Calculated properties

Task: estimate the PBEsol on r2SCAN+rVV10 geometries result for a slab model of the orthorhombic Pca21 Hf₀.₅Zr₀.₅O₂ (010) surface (free-standing, 2 cation layers) (polar axis along c, alternating Hf and Zr planes, clean surfaces) (remark: not checked against measurements; the film left that phase as it relaxed, and what it became depends on the search).
Answer: surface excess energy per unit area relative to the parent crystal, averaged over both sides 1.585 J m⁻², E_rel (reference: bulk monoclinic P21/c) 1368.9 meV per cation and absolute difference in E_vac between the top and bottom surfaces 0.00 eV